First-principles data

1. WZ aluminum arsenide, neutral antisite aluminum on the arsenic sublattice, 72-atom cell, Al-rich: PBEsol formation energy 2.76 eV
2. Zr2TiSe6, neutral zirconium monovacancy in a sheet, 36-atom cell, from the pure elements: r²SCAN (remark: doubtful: it includes the strain energy of another functional's geometry) formation energy 7.82 eV